Within r2SCAN+rVV10, a gain peak (mostly the Si-O stretch of O bonded to Mo and Si) in the infrared difference spectrum (after less before, reacting groups only, field normal to the surface, 20 cm-1 line width) of the step O-H* + Mo(NMe2)4 → O-Mo(NMe2)3* + HNMe2 on α-cristobalite SiO₂(101) surface with 4.9 single silanol groups per nm² (1.6 nm² cell) (remark: not checked against measurements; the product may have lower forms) is found to have an IR intensity gain per cell, expressed as a single line of equal peak height of 380 km/mol. Within r2SCAN+rVV10, a gain peak (mostly the O-H stretch of hydrogen-bonded OH bonded to two Zn) in the infrared difference spectrum (after less before, reacting groups only, field normal to the surface, 20 cm-1 line width) of the step O-H* + AlMe3 → O-AlMe2* + CH4 on a-InGaZnO₄ terminated by OH at an areal density of 6.9 nm⁻² (1.2 nm² cell) (remark: not checked against measurements; one small patch, and a learned potential made the glass; the product may have lower forms) is found to have an IR intensity gain per cell, expressed as a single line of equal peak height of 24 km/mol.